{"formula": "Mo6PbSe4S4", "sg": "#2", "case": "(001) in-plane biaxial strain of -0.5%", "xc": "GFN1-xTB (tight binding)", "total energy per atom referenced to zero strain [meV atom⁻¹]": 0.312, "average in-plane stress (tensile positive) [GPa]": -0.409}